First-principles data

compound & case & theory & remark & log10 of the net turnover frequency in s⁻¹ at 150 °C, neglecting competing reactions & log10 of the net turnover frequency in s⁻¹ at 250 °C, neglecting competing reactions & log10 of the net turnover frequency in s⁻¹ at 350 °C, neglecting competing reactions \\
\hline
OH-terminated amorphous SiO2 (4.1 OH nm⁻²) & reaction [C4H12NSi]* + Mo(cht)(CO)3 → [C4H12NSi]Mo(cht)(CO)2* + CO (Mo(cht)(CO)3 = tricarbonyl(cycloheptatriene)molybdenum) at a full inhibitor layer of bis(dimethylamino)dimethylsilane (bound by SiMe2(NMe2)2 + H* → SiC4H12N* + C2H7N; 2.1 per nm²), cell footprint 1.45 nm², gas pressure set to 10 Pa & transition-state theory on rev-vdW-DF2//r2SCAN+rVV10 & not checked against measurements; from a constrained structure, not a true saddle; one patch of a glass that a learned potential made; the reference layer relaxed to a lower form; the slab has a lower form; with estimated vibrations & -11.6 & -9.7 & -8.3 \\